DFT results

Compound & Case & Method & Remark & Gallium-71 quadrupolar coupling C_Q [MHz] \\
\hline
InGaZnO$_4$ (amorphous) & Ga atom (bonded to 5 O; to 6 O without the defect; 2.75 Å from the defect) at interstitial H (charge -1; as a hydroxyl; nearest metals Ga at 2.2 Å, Zn at 2.3 Å, Ga at 2.7 Å, Ga at 2.7 Å and In at 3.0 Å) & LAK on r2SCAN geometries & such values missed their lab check; a learned potential made the glass; metals trap two of the electrons, and in HSE06 such forms are almost never as stable as charge +1 & 15.4 \\